1. In4Sn2GaBi (P-4m2): DFT (r2SCAN) (remark: doubtful: the cell and its end members may not have kept one structure) mixing enthalpy with respect to P4/mmm In6GaBi and P4/mmm Sn6GaBi 6.914 meV per atom